First-principles data

cubic SnAgPdZr [F-43m] by HSE12s -> lowest q = 0 optical phonon frequency ν_opt (minus sign if imaginary) 97.00 cm⁻¹
hexagonal AlPtZr [P-62m] by HSEsol -> calculated bandgap 0.00 eV
tetragonal NiRuMo2 [P4/mmm] by DFT (r2SCAN) -> calculated density 10.65 g/cm3, average nearest-neighbor distance 2.680 Å, length of lattice vector a 3.790 Å, lattice constant c 3.818 Å, average Mo-site bond length (12 nearest neighbors) 2.686 Å
orthorhombic CuCsS [Cmcm], +1.2% uniaxial strain along [010] by r2SCAN+D3(BJ) -> calculated direct gap E_g,dir 1.808 eV
YTaO4 [I41/amd] by DFT-PBEsol -> lowest q = 0 optical phonon frequency ν_opt (minus sign if imaginary) 85.70 cm⁻¹, average high-frequency dielectric constant 3.950, mean κ_lat (T = 300 K) 2.869 W/m·K, phonon thermal conductivity κ_ph in the plane normal to c at 300 K 2.758 W/m·K, c-axis component of the lattice thermal conductivity tensor at 300 K 3.092 W/m·K, orientation-averaged phonon thermal conductivity at 300 K for isotopically pure material 2.870 W/m·K
rhombohedral PdIr [R-3m] by vdW-DF2 -> ρλ perpendicular to the c-axis 5.017 10⁻¹⁶ Ω m², (ρλ)_c 4.829 10⁻¹⁶ Ω m²
trigonal Cu2AgPd3 [P-3m1] by HSEsol+SOC -> V/N 13.9 Å³/atom
CaCsSCl [R3m] by HSE06+BSE -> ground-state direct-exciton binding energy 0.768 eV, optical gap (lowest bright exciton) 3.544 eV, refractive index at 589 nm including excitonic effects 2.040